Relaxed structures from a DFT study of the gas-phase protolysis RuCp2 + CH3CH2OH → Ru(CH3CH2O)Cp + CpH

They can include metastable forms and fragments. Learned potentials proposed many of the starting structures.

A free molecule (7 C, 10 H, 1 O and 1 Ru atoms, singlet), relaxed in ωB97X-D3(BJ):
19
pbc="F F F"
Ru -0.123 0.897 -0.505
C 1.694 -1.031 1.708
H 0.761 -0.843 2.262
H 2.38 -1.597 2.359
H 1.453 -1.652 0.83
C 2.324 0.282 1.27
H 3.27 0.092 0.73
H 2.573 0.9 2.153
O 1.468 1.022 0.433
C -1.933 1.225 -1.662
H -2.21 2.17 -2.128
C -1.132 0.205 -2.253
H -0.711 0.227 -3.258
C -0.96 -0.849 -1.291
H -0.414 -1.778 -1.45
C -1.652 -0.462 -0.091
H -1.728 -1.045 0.826
C -2.242 0.828 -0.327
H -2.818 1.408 0.393

The products' complex (12 C, 16 H, 1 O and 1 Ru atoms, singlet), relaxed in ωB97X-D3(BJ):
30
pbc="F F F"
Ru 0.442 -0.05 -0.593
C -1.071 -1.07 -1.865
H -1.734 -1.867 -1.535
C -1.351 0.329 -1.85
H -2.232 0.786 -1.403
C -0.254 1.048 -2.399
H -0.188 2.127 -2.523
C 0.738 0.078 -2.756
H 1.7 0.292 -3.219
C 0.236 -1.221 -2.429
H 0.751 -2.165 -2.599
C 1.206 -1.124 1.147
H 0.71 -1.977 1.612
C 1.544 0.171 1.875
H 2.365 0.057 2.611
C 1.957 0.951 0.635
H 2.116 2.03 0.617
C 2.552 0.06 -0.29
H 3.201 0.317 -1.128
C 2.074 -1.259 0.031
H 2.312 -2.176 -0.509
C -2.704 0.924 2.195
H -3.473 0.316 2.7
H -3.208 1.661 1.549
H -2.139 1.481 2.96
C -1.761 0.05 1.371
H -1.3 -0.712 2.039
H -2.363 -0.532 0.636
O -0.8 0.85 0.757
H 0.674 0.622 2.364
